First-principles data

H-decorated O vacancy near the interface of amorphous SiO2 on amorphous InGaZnO4 (0.7 Å into the amorphous InGaZnO4 from interface 2) was studied in DFT-r2SCAN (remark: one site in one model; not checked against measurements), where its H binding energy at fixed charge state q = +1 (free-atom reference, positive = bound) equals 4.37 eV.